Task: estimate the LDA result for YSc₂N₃ (P4/mmm, #123).
Answer: calculated electronic band gap 0.00 eV